First-principles data

HSE06 predicts that Si7P8 (space group C2/m) has a calculated direct band gap of 2.11 eV, a D_calc of 1.58 g/cm³ and an E_hull (compound itself excluded from the hull) of 3 meV/atom.

HSE06 gives LiGe3N4 (space group Pca2_1) a calculated direct band gap of 3.62 eV.

HSE06 predicts that HfSiOTe3 (space group Cmmm) has a calculated direct band gap of 1.18 eV.

HSE06 gives Sn2HfO4 (space group P4_2/mbc) a calculated direct band gap of 2.57 eV.